DFT results

r2SCAN on r2SCAN+rVV10 geometries gives a C atom (in C10H8Mg; bonded to 2 C and Mg, and to 3 Ta of the surface; one of 2 alike) of reacted MgCp2 (split into C10H8Mg (on Ta) and 2 × H (on Ta)) on clean Ta(110) surface (adsorbate coverage of 0.81 per nm²) (remark: other products may be lower) a C Bader charge (ground state) of -0.77 e, a Bader charge of C with the core hole (hole charge included) of -1.39 e and an adsorbate Bader electron gain in the core-hole state (overstates charge transfer) of 0.80.
r2SCAN on r2SCAN+rVV10 geometries gives a C atom (in C5H2F6O2; bonded to 2 C and O) of reacted hexafluoroacetylacetone (enol) (turned into C5H3F6O3 (with OH from the slab, on Ge)) on dimerized Ge(100) (2×1) fully covered by OH/H pairs, one per dimer, with the OH groups in line along one side of the row (adsorbate coverage of 0.78 per nm²) (remark: other products may be lower; less sure, as electrons probably drifted into a level that the hole pulls down) a Bader charge of C with the core hole (hole charge included) of -0.54 e and an adsorbate Bader electron gain in the core-hole state (overstates charge transfer) of 0.19.
r2SCAN on r2SCAN+rVV10 geometries predicts that a C atom (in C5H5Mg; bonded to H and 2 C; one of 2 alike) of the adsorbed product of the step N-H* + MgCp2 → N-Mg(C5H5)* + CpH on AlN(10-10) surface with every topmost Al capped by one NH2 and every topmost N by one H (adsorbate coverage of 1.08 per nm²) (remark: the product may have lower forms) has a C Bader charge (ground state) of -0.16 e, a Bader charge of C with the core hole (hole charge included) of -1.24 e, an adsorbate Bader electron gain in the core-hole state (overstates charge transfer) of 0.11 and a range of initial-state C 1s core-level shifts among like atoms (max − min) of 0.14 eV.
r2SCAN gives a pair made of a C antisite on the Si site and an As atom occupying a Si lattice site in 4H-silicon carbide (4H polytype, charge +1, on the Si site with 4 C at 1.88 to 1.89 Å, atom: C with 4 C at 1.67 to 1.68 Å, part of the defect) a net Bader charge on C in the ground state of 0.10 e.
r2SCAN on r2SCAN+rVV10 geometries predicts that a C atom (bonded to 2 H, O and C) of intact adsorbed EtOH on bare, unpassivated amorphous Al2O3 (adsorbate coverage of 0.90 per nm²) (remark: one small patch, and a learned potential made the glass; at best metastable, as a reacted form is lower) has a C Bader charge (ground state) of 0.42 e, a Bader charge of C with the core hole (hole charge included) of -0.61 e and an adsorbate Bader electron gain in the core-hole state (overstates charge transfer) of 0.12.
r2SCAN on r2SCAN+rVV10 geometries gives a C atom (in C4H9O2Sb; bonded to 3 H and C; one of 2 alike) of the adsorbed product of the step O-Sb(OEt)2* + H → O-Sb(OEt)(OCHMe)* + H2 (earlier: Sb(OEt)3 binds at O-H and loses OEt as EtOH) on α-cristobalite SiO2(101) with 4.9 Q³ silanols/nm² (adsorbate coverage of 0.61 per nm²) (remark: the product may have lower forms) a C Bader charge (ground state) of 0.02 e and a range of initial-state C 1s core-level shifts among like atoms (max − min) of 0.16 eV.
r2SCAN on r2SCAN+rVV10 geometries gives a C atom (in C6H16NSi; bonded to H, N and 2 C; one of 2 alike) of reacted SiH3(NiPr2) (split into C6H16NSi (on Cu and O) and H (on Cu)) on pristine Cu2O(111) (adsorbate coverage of 0.81 per nm²) (remark: another termination may be more stable; the surface is metastable, as it has a lower form; includes a rearrangement of the slab; other products may be lower; less sure, as electrons probably drifted into a level that the hole pulls down) a Bader charge of C with the core hole (hole charge included) of -0.75 e and an adsorbate Bader electron gain in the core-hole state (overstates charge transfer) of 0.20.
r2SCAN on r2SCAN+rVV10 geometries predicts that a C atom (bonded to 2 H, C and S) of intact adsorbed BuSH on pristine monoclinic ZrO2(-111) (adsorbate coverage of 0.75 per nm²) (remark: at best metastable, as a reacted form is lower) has a C Bader charge (ground state) of -0.07 e, a Bader charge of C with the core hole (hole charge included) of -1.07 e and an adsorbate Bader electron gain in the core-hole state (overstates charge transfer) of 0.16.